First-principles data

Sc₀.₇Ti₂.₃InN [Pm3̄m], chemically disordered alloy | DFT-r2SCAN | heat of mixing: 21.6 meV atom⁻¹ | regular-solution coefficient of the mixing energy: 0.202 eV per shared site | density ρ: 5.84 g/cc | deviation from Vegard's law, (V − V_Vegard)/V_Vegard: -0.1 %
Ti₀.₂₅₆Zr₀.₇₄₄S₂ [P3̄m1], chemically disordered alloy | r2SCAN+rVV10 | heat of mixing: 14.7 meV atom⁻¹ | regular-solution coefficient of the mixing energy: 0.232 eV per shared site | density ρ: 3.64 g/cc | deviation from Vegard's law, (V − V_Vegard)/V_Vegard: 0.3 %
WTe1.267Se0.733 [P63/mmc], random alloy | r2SCAN+rVV10 | heat of mixing: 17.4 meV atom⁻¹ | regular-solution coefficient of the mixing energy: 0.112 eV per shared site | density ρ: 9.29 g/cc | deviation from Vegard's law, (V − V_Vegard)/V_Vegard: 1.1 %
InP₀.₈₈₉As₀.₁₁₁ [F4̄3m], chemically disordered alloy | r2SCAN+rVV10 | heat of mixing: 1.6 meV atom⁻¹ | regular-solution coefficient of the mixing energy: 0.032 eV per shared site | density ρ: 4.86 g/cc | deviation from Vegard's law, (V − V_Vegard)/V_Vegard: 0.0 %